Computed values

When RuSbAs (Pmn21, No. 31) is calculated with r2SCAN, the formation energy is -0.35 eV/atom.